Q: What does B1WC give for yttrium oxybromide [P4/nmm] (with the lattice vectors of SbOBr)?
A: The calculated smallest direct gap is 5.787 eV.

Q: What does PBEsol give for Pt$_3$Ti$_3$GeSi$_2$ [Imm2]?
A: The formation energy is -0.96 eV per atom.

Task: estimate the PET-MAD-S 1.6 (machine-learned potential) result for BiCsSe$_2$ [R3m].
Answer: shear modulus (Hill average) 17.35 GPa, Young's modulus (Hill average) 44.09 GPa, elastic constant C11 51.80 GPa, elastic constant C12 21.10 GPa, elastic constant C13 20.34 GPa and elastic constant C33 61.93 GPa

Q: What does r2SCAN+D3(BJ) give for CH7F5N6O2S [P-1] (at 2 GPa) (remark: doubtful)?
A: The hole mass (harmonic mean over directions) is 8.046 m_e.

Task: estimate the HSE12 result for C20F14N4 [P-1] (at 3 GPa).
Answer: calculated band gap 2.79 eV

Task: estimate the PBEsol result for Au$_7$Cr [P4/mmm].
Answer: density 17.76 g/cm³, mean distance to the nearest neighbour 2.844 Å, lattice constant a 5.757 Å, lattice constant c 4.037 Å and mean distance from the Au site to its 12 nearest neighbours 2.873 Å

Q: What does PET-OMat-S (machine-learned potential) give for ordered InP$_{0.25}$Sb$_{0.75}$ [R3m]?
A: The elastic constant C44 is 15.91 GPa, the Poisson's ratio (Hill average) is 0.294, the Vickers hardness (empirical estimate) is 2.883 GPa, the longitudinal speed of sound in a polycrystal is 3.536 km/s, the transverse speed of sound in a polycrystal is 1.910 km/s and the elastic Debye temperature is 196.1 K.

Task: estimate the GFN1-xTB (tight binding) result for zinc-blende Sn$_{0.5}$Ge$_{0.5}$.
Answer: elastic Debye temperature 221.8 K

Q: What does PET-OMat-S (machine-learned potential) give for Co$_2$PtAl$_5$ [I4/mmm] (remark: without LO-TO splitting)?
A: The highest zone-center phonon is 373 cm⁻¹.

Q: What does WC give for Bi$_2$S$_2$Se [Immm]?
A: The calculated band gap is 0.71 eV.

Q: What does LDA give for titanium monoxide [Fm$\bar{3}$m] (remark: doubtful: it includes the strain energy of another functional's geometry)?
A: The formation energy is -2.75 eV per atom.
As measured, TiO (Fm-3m) has a formation enthalpy of -2.693 eV/atom (cubic, 298 K).

Q: What does SCAN give for WCaSe$_4$ [P2/c]?
A: The calculated band gap is 0.21 eV.

Q: What does BEEF-vdW give for SnPbMgS$_3$ [P3m1]?
A: The hole mass (harmonic mean over directions) is 0.250 m_e, the shear modulus (Hill average) is 29.64 GPa, the Young's modulus (Hill average) is 75.74 GPa, the elastic constant C11 is 88.49 GPa and the elastic constant C12 is 38.51 GPa.

Q: What does r2SCAN give for RhPdIn2 [P4/mmm] (started as P4/mmm (form 2))?
A: The volume is 17.0 Å³ per atom.

Q: What does r2SCAN give for coesite (SiO2) [C2/c] (-2% biaxial strain in the (100) plane)?
A: The longest distance from Si to its first shell of neighbours is 1.619 Å and the strain normal to the (100) plane is 1.063 %.

Q: What does PBEsol give for Sn$_2$Pb$_5$Se$_7$ [Immm]?
A: The volume is 27.8 Å³ per atom.

Task: estimate the vdW-DF-cx result for BaSb [P6$_3$/mmc].
Answer: volume 42.2 Å³ per atom

Task: estimate the PBEsol result for Mg$_2$SnS$_3$ [P3m1].
Answer: electron effective mass 0.66 electron masses

Q: What does PBEsol give for In$_2$AgSn$_2$Co$_3$ [R3m]?
A: The volume is 16.3 Å³ per atom.

Q: What does r2SCAN-L give for L10 manganese aluminum?
A: The density of states within about 0.2 eV of the Fermi level is 0.511 states/eV per atom, the mean Fermi velocity is 4.847 10⁵ m/s, the spin polarisation near the Fermi level is -38.85 % and the largest spin moment on one atom is 2.500 μB.
In experiments on MnAl (τ, P4/mmm), the ordered moment is 1.94 μB (for Mn).

Task: estimate the r2SCAN result for Cd$_2$AgSc [Fm$\bar{3}$m].
Answer: bulk modulus 81 GPa

Task: estimate the r2SCAN result for SrNb2O6 [P-31m] (-0.8% biaxial strain in the (0001) plane).
Answer: electron effective mass 1.58 electron masses

Q: What does PBEsol give for SrTiH4 [R-3m]?
A: The elastic constant C33 is 176.3 GPa, the elastic constant C44 is 47.25 GPa, the Poisson's ratio (Hill average) is 0.288, the longitudinal speed of sound in a polycrystal is 5.742 km/s, the transverse speed of sound in a polycrystal is 3.135 km/s and the elastic Debye temperature is 477.4 K.

Task: estimate the HSE06 result for orthorhombic indium tungstate (-1.5% biaxial strain parallel to (001)).
Answer: calculated smallest direct gap 6.296 eV, energy relative to the unstrained cell 1.829 meV/atom and mean in-plane stress, positive in tension -1.039 GPa

Q: What does HSE06 give for InNa$_3$Cl$_6$ [R3]?
A: The calculated band gap is 5.09 eV.

Task: estimate the HISS result for NiZr$_2$GeSi [C2/m] (-1.2% biaxial strain parallel to (001)).
Answer: density of states within about 0.2 eV of the Fermi level 0.394 states/eV per atom

Task: estimate the vdW-DF-C09 result for HgYCsSe$_3$ [Cmcm] (ε_[010] = +0.75%, uniaxial).
Answer: hole mass (harmonic mean over directions) 0.439 m_e

Task: estimate the SevenNet-0 (machine-learned potential) result for ordered W$_{0.25}$Mo$_{0.75}$N [C2/m].
Answer: volume 10.2 Å³ per atom

Task: estimate the N12 result for Hf$_2$NbSiC$_4$ [P3m1].
Answer: formation energy 0.03 eV per atom

Q: What does r2SCAN give for Si$_7$Ge$_2$Sn$_5$ [R3m] (under 1 GPa)?
A: The volume is 25.1 Å³ per atom.

Q: What does r2SCAN give for TlGaF$_6$ [R$\bar{3}$]?
A: The elastic constant C33 is 83.93 GPa, the elastic constant C44 is 45.13 GPa, the Poisson's ratio (Hill average) is 0.212, the longitudinal speed of sound in a polycrystal is 3.333 km/s, the transverse speed of sound in a polycrystal is 2.015 km/s and the elastic Debye temperature is 280.2 K.

Task: estimate the r2SCAN+SOC result for GaTi$_5$ [Cmmm].
Answer: volume 16.6 Å³ per atom